Simulation summary

NaBaHgBi (F$\bar{4}$3m), (111)-plane biaxial strain: +1.5% / GW (G0W0@r²SCAN) / calculated electronic band gap 1.2 eV
Nb$_4$Mn$_4$Ru$_4$Al$_3$Ga (P$\bar{4}$3m) / optB88-vdW (remark: doubtful: it includes the strain energy of another functional's geometry) / formation energy from the elements -0.4 eV/atom
ZnSbSe$_2$I (C2/m) / SevenNet-0 (machine-learned potential) (remark: doubtful: it relaxed to a cell whose proportions differ from the given one's by over 8%) / formation energy from the elements -0.4 eV/atom
Zr$_2$CoSb (P2$_1$/m) / HISS / mean atomic volume 19 A^3/atom
SrMg$_2$P$_2$O$_8$ (P$\bar{3}$) / PBEsol (remark: without LO-TO splitting) / highest phonon wavenumber at q = 0 (without LO–TO splitting) 1161 1/cm
Ba$_2$CrNbO$_6$ (Fm$\bar{3}$m), uniaxial [111] strain of +1.6%, laterally clamped / PET-OMat-S (machine-learned potential) (remark: not the ground state) / strain energy E$_s$ 2.994 meV atom⁻¹ / applied uniaxial stress (σ > 0 for tension) 4.308 GPa
MoCo$_3$Pt$_4$ (I4/mmm) / PBEsol (remark: doubtful: two programs disagree under PBEsol) / magnetic moment 0.6 Bohr magnetons per atom
CdNb2O6 (C2/m), -3.6% biaxial strain in the (001) plane, other dimensions held / DSH / calculated electronic band gap 5.8 eV
Y$_4$Pt$_3$Ga (Pmm2), +2% biaxial strain parallel to (001), zero out-of-plane strain / PBEsol / density of states within about 0.2 eV of the Fermi energy 0.669 states/eV per atom / strain energy E$_s$ 11.04 meV atom⁻¹ / half-trace of the in-plane stress tensor (compression negative) 3.878 GPa
Ti$_3$TaMg$_2$C$_2$ (P3m1) / PBEsol / mean atomic volume 15 A^3/atom
LaZr$_2$Ge (Cmcm) / MACE-MPA-0 (machine-learned potential) / bulk modulus K 60 GPa
MnCo$_2$Ge (Fm$\bar{3}$m), (001)-plane biaxial strain: -1.5% / MS-PBEl / magnetic moment 1.2 Bohr magnetons per atom [expt.: unstrained MnCo2Ge (Fm-3m): saturation moment per atom 1.28 μB]
In$_7$P$_5$As$_2$ (I$\bar{4}$m2) / r2SCAN / orientationally averaged effective hole mass (harmonic average) 0.137 mₑ
MnFeGe$_2$ (P4/mmm), at the lattice parameters of MnFeSi$_2$ / r2SCAN / polycrystalline longitudinal sound velocity 6.839 km/s / transverse wave speed c$_T$ in a polycrystalline solid 3.243 km/s / Θ$_D$ (elastic) 498.5 K
Fe$_4$Co$_2$PdNi (P4mm), under uniaxial strain of +2% in the [110] direction / MACE-MPA-0 (machine-learned potential) (remark: doubtful: it relaxed to a cell whose proportions differ from the given one's by over 8%) / mean atomic volume 12 A^3/atom
ScGaAl$_2$N$_4$ (Cmmm), at 6 GPa / r2SCAN / mean atomic volume 9 A^3/atom
Zr4IrRh3As4 (P-43m) / HSE06 (remark: doubtful: it includes the strain energy of another functional's geometry) / formation energy from the elements -1.3 eV/atom
UGe$_2$ (Cmmm) / LDA / magnetic moment 0.5 Bohr magnetons per atom [expt.: saturation moment per atom 0.48 μB (magnetic measurement)]
Mg$_2$Co$_2$Sn (P4/mbm) / TASK / magnetic moment 0.5 Bohr magnetons per atom
MnTi2Se4 (C2/m), spins parallel / HSE06 / magnetic moment 0.4 Bohr magnetons per atom
V3Cr3Ge2 (Pmm2), +3% shear strain between [010] and [001] / PBEsol / density of states within about 0.2 eV of the Fermi energy 0.477 states/eV per atom / strain energy E$_s$ 4.119 meV atom⁻¹ / stress in shear 3.610 GPa
C$_6$FI$_2$N$_3$O$_6$ (C2), under uniaxial strain of -1% in the [001] direction / PET-MAD-S 1.6+D3(BJ) (machine-learned potential) / mean atomic volume 16 A^3/atom
Ba$_4$SnH$_{10}$ (I4/m) / PBEsol / mean atomic volume 19 A^3/atom
Mg$_3$Pt$_3$Ga$_2$ (Immm) / PET-OMat-S (machine-learned potential) / polycrystalline shear modulus in the Voigt-Reuss-Hill approximation 45.89 GPa / Hill Young's modulus E$_H$ 119.2 GPa / Voigt-Reuss-Hill Poisson ratio ν$_{VRH}$ 0.299 / polycrystalline longitudinal sound velocity 3.944 km/s / transverse wave speed c$_T$ in a polycrystalline solid 2.112 km/s / Θ$_D$ (elastic) 278.1 K
Ti$_2$Mn$_4$Al$_3$ (P$\bar{3}$m1) / vdW-DF-C09 / magnetic moment 0.3 Bohr magnetons per atom
CsMg3ZnPAs2 (Pmm2) / PBEsol / orientationally averaged effective hole mass (harmonic average) 0.395 mₑ
Cr2Ga2Se5 (P-3m1) / LDA / lowest zone-center optical phonon frequency (negative if imaginary) 29.79 1/cm
Ru3AlCo3 (R3m) / PBEsol (remark: not the ground state) / mean atomic volume 12 A^3/atom
NaHCl2 (Pnnm), +4.5% uniaxial strain along [010], other dimensions held / PBEsol / strain energy E$_s$ 3.042 meV atom⁻¹ / applied uniaxial stress (σ > 0 for tension) 1.109 GPa
YAg2Ga2 (I4/mmm) / PET-OMAD-S (machine-learned potential) / lowest zone-center optical phonon frequency (negative if imaginary) 83.56 1/cm
trigonal Al6Cu2CoIr (P-3m1, No. 164), P-3m1 chemical order, 33% hetero-pairs / MACE-MPA-0 (machine-learned potential) / transverse wave speed c$_T$ in a polycrystalline solid 3.563 km/s / Θ$_D$ (elastic) 480.3 K
KCuBi2O2Se2 (P-4m2) / LAK / formation energy from the elements -0.7 eV/atom